crystal	space group	system	method	remark	formation energy E_f [eV]
Hg3Zn5SSe7	Pm, #6	neutral S_i, 32-atom simulation cell, with respect to the elemental phases	rev-vdW-DF2	doubtful: it includes the strain energy of another functional's geometry	1.49
Sr2ZnAsBi	Cmc21	neutral Bi vacancy, 30-atom cell, from the pure elements	r2SCAN	doubtful	2.94
Ga2Al5Sb7	R3m, #160	neutral V_Sb (site 7 of 7), 42-atom simulation cell, with respect to the elemental phases	HSE06	doubtful: it includes the strain energy of another functional's geometry	4.10
Hf2TaSe6	-	neutral Se vacancy (next to 3 Hf) in a sheet, 27-atom cell, from the pure elements	PET-MAD-S 1.6 (machine-learned potential)	-	3.18